First-principles data

Q: What does PBE+D3 give for tellurium incorporated on the selenium sublattice in chalcopyrite CuGaSe2 (space group I-42d) (substitution level 1/20)?
A: The computed E_LUMO − E_HOMO is 0.192 eV.

Task: estimate the DFT-PBE result for a neutral In-on-Ga antisite in CuAu-I ordered InGaAs2 (space group P-4m2) (32-atom cell).
Answer: computed E_LUMO − E_HOMO 0.116 eV

Task: estimate the DFT-HSE06 result for arsenic incorporated on the oxygen sublattice (site 5 of 6) in NbO5Ta (space group P2/m) (10% As doping).
Answer: computed E_LUMO − E_HOMO 0.000 eV

Task: estimate the DFT-HSE06 result for a neutral vacancy on the tellurium sublattice (next to 6 Bi) in Bi2GeSb2Te7 (space group P-3m1) (supercell size: 36 atoms).
Answer: computed E_LUMO − E_HOMO 0.192 eV